DFT results

[transition-state theory on HSE06-D3(BJ)//r²SCAN+rVV10] non-crystalline SiO₂ with 4.1 surface OH groups per square nanometer, reaction [C2H3O2]* + CoCp(CO)2 → [C2H3O2]Co(C5H5)(CO)* + CO (CoCp(CO)2 = dicarbonyl(cyclopentadienyl)cobalt) at a full inhibitor layer of acetic acid (bound by AcOH + OH* → C2H3O2* + H2O; 3.4 per nm²), 1.45 nm² supercell, gas pressure 10 Pa (remark: not checked against measurements; one patch of a glass that a learned potential made; the slab has a lower form; with estimated vibrations): Arrhenius activation energy for desorption of the gaseous product at 250 °C = 0.20 eV, log10 k_des (k_des in s⁻¹) for the gaseous product at 250 °C = 12.9
[transition-state theory on HSE06-D3(BJ)//r²SCAN+rVV10] amorphous HfO2 with 6.7 OH per nm², reaction C8H11O3Si* + H* → C8H12O3Si at a full inhibitor layer of trimethoxy(phenyl)silane (bound by SiPh(OMe)3 + H* → SiC8H11O2* + CH4O; 2.5 per nm²), 1.19 nm² cell (remark: r2SCAN+rVV10 missed its lab check on layers' densities and losses; one patch of a glass that a learned potential made; with estimated vibrations): Arrhenius activation energy for desorption of the gaseous product at 250 °C = 1.40 eV, log10 k_des (k_des in s⁻¹) for the gaseous product at 250 °C = 6.8
[transition-state theory on HSE06-D3(BJ)//r²SCAN+rVV10] fluorine-functionalized amorphous Al₂O₃ at a coverage of 7.2 F/nm², reaction [C6H6N]H* + Hf(NMe2)4 → [C6H6N]Hf(NMe2)3* + HNMe2 (Hf(NMe2)4 = tetrakis(dimethylamido)hafnium) at a full inhibitor layer of aniline (bound by aniline → aniline*; 0.9 per nm²), 1.11 nm² supercell, gas pressure 10 Pa (remark: not checked against measurements; one patch of a glass that a learned potential made; the slab has a lower form; with estimated vibrations): Arrhenius activation energy for desorption of the gaseous product at 250 °C = 0.86 eV, log10 k_des (k_des in s⁻¹) for the gaseous product at 250 °C = 8.0
[transition-state theory on r²SCAN+rVV10] Cu(111) (clean surface), reaction C4H3S* + H2O → thiophene + OH* at a full inhibitor layer of thiophene (bound by thiophene → C4H3S* + ½ H2; 4.7 per nm²), 1.48 nm² supercell, gas pressure 10 Pa (remark: this method missed its lab check on layers' densities and losses; the reference surface relaxed to a lower form; the surface rearranged as it relaxed): Arrhenius activation energy for desorption of the gaseous product at 250 °C = 0.53 eV, log10 of the pre-exponential factor for product desorption in s⁻¹ at 250 °C = 15.8, log10 k_des (k_des in s⁻¹) for the gaseous product at 250 °C = 10.7
[transition-state theory on r²SCAN+rVV10] clean (100)-oriented TiN surface, reaction C8H18O3P* + H2 → OctPO3H2 + H* at a full inhibitor layer of octylphosphonic acid (bound by OctPO3H2 → PC8H18O3* + ½ H2; 5.0 per nm²), 1.78 nm² supercell, gas pressure 10 Pa (remark: this method missed its lab check on layers' densities and losses): Arrhenius activation energy for desorption of the gaseous product at 250 °C = 3.26 eV, log10 of the pre-exponential factor for product desorption in s⁻¹ at 250 °C = 23.6, log10 k_des (k_des in s⁻¹) for the gaseous product at 250 °C = -7.8
[transition-state theory on rev-vdW-DF2//r²SCAN+rVV10] a-MoO₃ with 4.1 OH/nm² (Mo native oxide model), reaction [C2H5O]* + HfCl4 → Cl* + [C2H5O]HfCl3 at a full inhibitor layer of ethanol (bound by EtOH + OH* → C2H5O* + H2O; 3.4 per nm²), 1.46 nm² supercell, gas pressure 10 Pa (remark: not checked against measurements; one patch of a glass that a learned potential made; with estimated vibrations): Arrhenius activation energy for desorption of the gaseous product at 250 °C = 0.79 eV, log10 k_des (k_des in s⁻¹) for the gaseous product at 250 °C = 12.0
[transition-state theory on r²SCAN+rVV10] amorphous Si3N4 with 4.3 NH2 and 4.3 NH per nm², reaction N-H* + Ru(EtCp)2 → N-Ru(EtCp)* + EtCpH (Ru(EtCp)2 = bis(ethylcyclopentadienyl)ruthenium) at a full inhibitor layer of (3-aminopropyl)triethoxysilane (bound by APTES → SiC9H22NO3* + H*; 1.7 per nm²), less one molecule per cell,, 1.16 nm² cell, gas at 10 Pa (remark: not checked against measurements; its edge-sharing tetrahedra may be unusually reactive; one patch of a glass that a learned potential made; the separated products may be too high; the slab has a lower form; with estimated vibrations): Arrhenius activation energy for desorption of the gaseous product at 250 °C = 0.95 eV, log10 of the pre-exponential factor for product desorption in s⁻¹ at 250 °C = 18.4, log10 k_des (k_des in s⁻¹) for the gaseous product at 250 °C = 9.3
[transition-state theory on rev-vdW-DF2//r²SCAN+rVV10] amorphous Ta2O5 with 4.7 OH per nm², reaction [C4H10O3P]* + Ru(tmm)(CO)3 → [C4H10O3P]Ru(tmm)(CO)2* + CO (Ru(tmm)(CO)3 = tricarbonyl(trimethylenemethane)ruthenium) at a full inhibitor layer of butylphosphonic acid (bound by BuPO3H2 + OH* → PC4H10O3* + H2O; 4.7 per nm²), 1.27 nm² cell, gas at 10 Pa (remark: not checked against measurements; one patch of a glass that a learned potential made; the separated products may be too high; the slab has a lower form; with estimated vibrations): Arrhenius activation energy for desorption of the gaseous product at 250 °C = 0.09 eV, log10 k_des (k_des in s⁻¹) for the gaseous product at 250 °C = 11.7
[transition-state theory on HSE06-D3(BJ)//r²SCAN+rVV10] amorphous WO3 with 4.1 OH per nm² (a model of tungsten's native oxide), carrying the product of O-H* + Ru(cymene)(chd) → O-Ru(chd)(cymene·H)*, reaction Ru(chd)(cymene·H)* + H2 → RuH(chd)* + cymene·H2 (with further changes of bonds), 1.46 nm² supercell, gas pressure 10 Pa (remark: not checked against measurements; one patch of a glass that a learned potential made; other bonds change too): Arrhenius activation energy for desorption of the gaseous product at 250 °C = 1.54 eV, log10 k_des (k_des in s⁻¹) for the gaseous product at 250 °C = 4.8
[transition-state theory on HSE06-D3(BJ)//r²SCAN+rVV10] Si(100)-2×1 fully covered by H–Si–Si–NH₂ dimers with the same orientation along the row, reaction Ru(tmm)(CO)3 → Ru(tmm)(CO)2* + CO (Ru(tmm)(CO)3 = tricarbonyl(trimethylenemethane)ruthenium), 1.18 nm² supercell, gas pressure 10 Pa (remark: not checked against measurements): Arrhenius activation energy for desorption of the gaseous product at 250 °C = 0.12 eV, log10 k_des (k_des in s⁻¹) for the gaseous product at 250 °C = 12.6
[transition-state theory on optB88-vdW//r²SCAN+rVV10] wurtzite CoO(0001) with 5.7 bridging OH per nm² (a model of cobalt's native oxide), carrying the product of MoOF4 → MoOF3* + F*, reaction MoOF3* + H2 → MoHOF2* + HF, 1.40 nm² cell, gas at 10 Pa (remark: not checked against measurements; its electronic state is in doubt; the precursor's own reaction is doubtful; this method nearly closes the oxide's gap): Arrhenius activation energy for desorption of the gaseous product at 250 °C = 0.44 eV, log10 k_des (k_des in s⁻¹) for the gaseous product at 250 °C = 11.8